DFT results

Q: What does GGA-PBEsol give for YAlIn2N4 [#111]?
A: The bulk modulus B_0 is 142 GPa.

Task: estimate the GGA-PBEsol result for LaZrPt2Ge2 [#164].
Answer: bulk modulus B_0 129 GPa

Task: estimate the HSE result for RuMoSi4C6 [#156].
Answer: bulk modulus B_0 233 GPa

Q: What does BEEF-vdW give for NbPt3S8 [P-3m1] (remark: doubtful: it relaxed to a cell whose proportions differ from the given one's by over 8%)?
A: The bulk modulus B_0 is 28 GPa.

Task: estimate the PET-OMAD-S (machine-learned potential) result for BeAg2I4 [#121].
Answer: bulk modulus B_0 16 GPa

Q: What does GGA-PBEsol give for V2NSb [#194]?
A: The bulk modulus B_0 is 149 GPa.

Q: What does PET-OMAD-S (machine-learned potential) give for Y2Se2Te [#71]?
A: The bulk modulus B_0 is 41 GPa.

Task: estimate the MACE-MPA-0 (machine-learned potential) result for Cd3In2GaSb3S3 [#8].
Answer: bulk modulus B_0 44 GPa

Task: estimate the GGA-PBEsol result for Cd4Hg2S4TeSe [#1] (remark: doubtful: it relaxed to a cell whose proportions differ from the given one's by over 8%).
Answer: bulk modulus B_0 55 GPa

Q: What does GGA-PBEsol give for Pb3SnS3Se [#160]?
A: The bulk modulus B_0 is 57 GPa.

Q: What does SevenNet-0 (machine-learned potential) give for LiSrCuCl3F3 [P1] (remark: not the ground state)?
A: The bulk modulus B_0 is 34 GPa.

Q: What does SevenNet-0+D3(BJ) (machine-learned potential) give for SrCaPd2O6 [#38] (remark: doubtful: it relaxed to a cell whose proportions differ from the given one's by over 8%)?
A: The bulk modulus B_0 is 132 GPa.